Simulation summary

Task: estimate the r²SCAN+rVV10 result for one NO molecule in TiSi2O6 glass (at one cell's bottleneck, in a ring of 3 Ti, 4 Si and 7 O atoms, centred 1.97 Å from the nearest atom of the undisturbed glass, closest contact N to O 2.40 Å) (remark: not checked against measurements; a learned potential made the glass; the search can miss sites where the gas takes an electron or reacts).
Answer: permeation barrier (highest point on the lowest-barrier path through the glass, relative to the free gas) 0.53 eV, activation energy for diffusion, from the most stable site to the top of the easiest path through the glass 0.98 eV and ZPE correction to the activation energy of permeation 0.05 eV

Task: estimate the rev-vdW-DF2 on r²SCAN+rVV10 geometries result for one Ar atom in HfAl2O5 glass (at one cell's bottleneck, in a ring of 4 Al, 1 Hf and 5 O atoms, centred 1.89 Å from the nearest atom of the undisturbed glass, closest contact Ar to Al 2.35 Å) (remark: not checked against measurements; a learned potential made the glass; bonds of the glass change; one of the path's saddles is unconfirmed, so the barrier may be too low).
Answer: permeation barrier (highest point on the lowest-barrier path through the glass, relative to the free gas) 4.95 eV and activation energy for diffusion, from the most stable site to the top of the easiest path through the glass 3.71 eV